crystal & case & method & remark & result \\
\hline
freestanding HfO2 membrane with (100) faces and 4 cation layers, derived from the antipolar orthorhombic Pbca polymorph & indices in the a, b, c = 10.0, 5.2, 5.0 Å setting, adsorbate-free & one-shot HSE06 on r2SCAN+rVV10 orbitals and geometries & this method missed its lab check; it may have no barrier to the lower form; only metastable; the k-mesh can miss a band edge & ionisation energy (from the bulk band edge, mean of both faces) 8.74 eV \\
free-standing (010) slab of nonpolar orthorhombic (Pbcn) ZrO2 with 6 cation layers & indices in the a, b, c = 5.0, 5.6, 5.2 Å setting, adsorbate-free & one-shot HSE06 on r2SCAN+rVV10 orbitals and geometries & not checked against measurements; the Pbcn crystal isn't quite a minimum; the film left that phase as it relaxed, and what it became depends on the search; the k-mesh can miss a band edge & ionisation energy (mean of both faces) 8.32 eV; electron affinity (mean of both faces) 3.23 eV; theoretical band gap (counting any surface states) 5.1 eV \\
a free-standing (110) film of 8 cation layers cut from polar orthorhombic (Pca21) Hf0.5Zr0.5O2 & polar axis c, Hf and Zr in alternate planes, at -3% biaxial strain, bare & one-shot HSE06 on r2SCAN+rVV10 orbitals and geometries & this method missed its lab check; it may have no barrier to the lower form; only metastable; the k-mesh can miss a band edge & ionisation energy (from the bulk band edge, mean of both faces) 6.89 eV \\